Simulation summary

GGA-PBEsol gives InPdTiMg in P4mm, tetragonal a bulk resistivity × MFP, basal plane of 17.32 10⁻¹⁶ Ω m², a product of resistivity and electron mean free path along the c direction of 9.760 10⁻¹⁶ Ω m², a Hill-averaged Poisson ratio of 0.311, a polycrystalline longitudinal elastic wave velocity v_l of 4.363 km s⁻¹, a polycrystalline shear wave velocity of 2.285 km s⁻¹ and a θ_D from elastic constants of 291.2 K. GGA-PBEsol gives Mo₂WNbSe₈ in Pmm2, orthorhombic a calculated electronic band gap of 0.00 eV. LDA gives NiPtHf₂ in Amm2, orthorhombic a formation energy from the elements of -0.83 eV per atom. N12 gives Hg₅CdS₂Te₄ in P3m1, trigonal a G_H of 14.38 GPa, a VRH-averaged elastic modulus E of 38.57 GPa, an elastic constant C11 of 63.21 GPa, an elastic constant C12 of 30.12 GPa, an elastic constant C13 of 26.47 GPa and an elastic constant C33 of 72.06 GPa.